{"compound": "clean (001) surface of C54-TiSi2", "system": "reaction Hf(NMe2)4 → C8H23HfN4* + H* (by C-H scission; Hf(NMe2)4 = tetrakis(dimethylamido)hafnium) at a full inhibitor layer of pyridine (bound by pyridine → C5H4N* + H*; 3.8 per nm²), less one molecule per cell,, simulation cell cross-section 1.57 nm²", "method": "r²SCAN+rVV10", "remark": "not checked against measurements; the slab has a lower form", "reaction energy before product desorption, relative to the separated reactants [eV]": -0.15}